Calculated properties

compound & symmetry & case & method & remark & highest zone-center phonon frequency [cm-1] \\
\hline
CsAcF4 & P4/mmm, no. 123 & under uniaxial strain of +3% in the [001] direction, other dimensions fixed & DFT (PBEsol) & without LO-TO splitting & 339 \\
Ba4CaTe5 & I4/mmm & - & DFT (r2SCAN) & without LO-TO splitting & 165 \\